DFT results

Crystal	Symmetry	Functional	Result
CaPd6Au5	Immm	r²SCAN	reflectance at 450 nm 52 %; reflectance at 550 nm 54 %; reflectance at 633 nm 57 %; reflectance at 650 nm 58 %
LiIn2TiCl6	P-1	r2SCAN+U	V/N 25 Å3/atom